Simulation summary

Q: What does r2SCAN give for tetragonal Y₃BC₃ in P4/mmm, tetragonal?
A: The main component V_zz of the EFG tensor at B is -3.34 ×10²¹ V/m², the η of the EFG at B is 0.00, the absolute value of eQV_zz/h at the boron nucleus is 3.28 MHz and the highest nuclear quadrupole resonance frequency of boron is 1.64 MHz.

Q: What does r2SCAN give for orthorhombic YSc₂Cu₄Ge₂Si₂ in Immm, orthorhombic?
A: The main component V_zz of the EFG tensor at Y is 2.80 ×10²¹ V/m², the η of the EFG at Y is 0.21, the main component V_zz of the EFG tensor at Sc is 1.77 ×10²¹ V/m², the η of the EFG at Sc is 0.48, the absolute value of eQV_zz/h at the scandium nucleus is 9.43 MHz and the highest nuclear quadrupole resonance frequency of scandium is 1.97 MHz.

Task: estimate the r2SCAN result for orthorhombic Sc₃Pd in Cmcm, orthorhombic.
Answer: main component V_zz of the EFG tensor at Pd 11.4 ×10²¹ V/m², η of the EFG at Pd 0.58, absolute value of eQV_zz/h at the palladium nucleus 182 MHz and highest nuclear quadrupole resonance frequency of palladium 51.6 MHz

Task: estimate the r²SCAN+rVV10 result for RbPaF6 in Cmme.
Answer: main component V_zz of the EFG tensor at Rb -1.31 ×10²¹ V/m², η of the EFG at Rb 0.53, absolute value of eQV_zz/h at the rubidium nucleus 4.22 MHz, highest nuclear quadrupole resonance frequency of rubidium 2.20 MHz, main component V_zz of the EFG tensor at Pa -34.4 ×10²¹ V/m² and η of the EFG at Pa 0.51

Q: What does r2SCAN give for orthorhombic Ho₃GaS₆ in Cmc2₁, orthorhombic?
A: The main component V_zz of the EFG tensor at Ga is -2.73 ×10²¹ V/m², the η of the EFG at Ga is 0.90, the absolute value of eQV_zz/h at the gallium nucleus is 11.3 MHz and the highest nuclear quadrupole resonance frequency of gallium is 6.38 MHz.

Task: estimate the r2SCAN result for Ca4PtBi in C2/c.
Answer: main component V_zz of the EFG tensor at Bi 18.9 ×10²¹ V/m², η of the EFG at Bi 0.07, absolute value of eQV_zz/h at the bismuth nucleus 193 MHz and highest nuclear quadrupole resonance frequency of bismuth 32.2 MHz

Q: What does r2SCAN give for trigonal Ti₃VGe₂C₂ in P3m1, trigonal?
A: The main component V_zz of the EFG tensor at V is -0.37 ×10²¹ V/m², the η of the EFG at V is 0.00, the absolute value of eQV_zz/h at the vanadium nucleus is 0.471 MHz and the highest nuclear quadrupole resonance frequency of vanadium is 0.101 MHz.

Task: estimate the r²SCAN+U result for InTiMoO6 in P42nm.
Answer: main component V_zz of the EFG tensor at In -6.99 ×10²¹ V/m², η of the EFG at In 0.96, absolute value of eQV_zz/h at the indium nucleus 130 MHz, highest nuclear quadrupole resonance frequency of indium 20.0 MHz, main component V_zz of the EFG tensor at Ti -4.32 ×10²¹ V/m² and η of the EFG at Ti 0.95